Simulation summary

Within r²SCAN+U+rVV10, Co2Te3O8 (space group C2/c) is found to have a density of 5.59 g/cm³ and an energy above competing phases of -23 meV/atom.